Calculated properties

## a-Ga-Zn-O (cation ratio Ga:Zn = 5:1), O atom (bonded to 2 Ga and 2 Zn at 1.91 to 2.12 Å), pristine, quenched model 4
r²SCAN with semicore states results
remark: such values missed their lab check; a learned potential made the glass
¹⁷O C_Q: -2.35 MHz

## α-cristobalite SiO₂(101) surface with 4.9 single silanol groups per nm², band of the symmetric Al-C stretch of CH3 bonded to Al (one mode per cell) at the reacting site after the step Hf-O-H* + AlMe3 → Hf-O-AlMe2* + CH4 (earlier: HfCl4 binds at O-H and loses Cl as HCl, then H2O replaces the grafted group's Cl with OH, releasing HCl (three times)), cell area 1.6 nm²
r²SCAN+rVV10 results
remark: such values missed their lab check in r2SCAN+rVV10; the product may have lower forms
ω_harm: 566 1/cm
harmonic vibrational frequency upon H-to-D isotopic substitution: 511 1/cm

## bare Re(0001) surface, ordered monolayer of the thiol C6H6S (R-SH → RS* + ½ H2, R = phenyl)
BEEF-vdW on rev-vdW-DF2 geometries results
remark: not checked against measurements; a small difference, which magnifies errors; at one density or more, a ring has leant over, and binds through its carbons
differential reaction energy per molecule from 3.81 to 4.36 molecules/nm² (negative = favorable): -1.8 eV

## Ru(0001)-(2×2) with 0.25 ML of O in hcp sites, C atom (bonded to 2 H, C and Zn; C-C 1.53 Å, C-Zn 1.97 Å) of intact adsorbed ZnEt2, 0.57 nm⁻² coverage
RPBE ΔSCF on r²SCAN+rVV10 geometries results
remark: not checked against measurements; at best metastable, as a reacted form is lower
core-level C 1s binding-energy shift (relative to C bonded to 2 H, C and Zn in gaseous ZnEt2, after adding the adsorbate-free surface's work function): -1.31 eV